Computed values

crystal, space group, case, method, remark, result
Bi2Pd3S2, No. 199, "neutral point defect S_Pd, 28-atom simulation cell, with respect to the elemental phases", DFT-LDA, doubtful: it includes the strain energy of another functional's geometry, defect formation energy 1.33 eV
Zn3Sr4Ge, No. 25, "neutral point defect V_Ge, 32-atom simulation cell, with respect to the elemental phases", r²SCAN+D3(BJ)-ATM, -, defect formation energy 1.87 eV
Cu2STe, No. 99, "nanosheet, 3 layers thick", rev-vdW-DF2, -, D(E) averaged from about 0.2 eV below to about 0.2 eV above E_F 0.688 states/eV per atom
In6Ag3Ba2, No. 189, -, r2SCAN meta-GGA, -, D(E) averaged from about 0.4 eV below to about 0.4 eV above E_F 0.455 states/eV per atom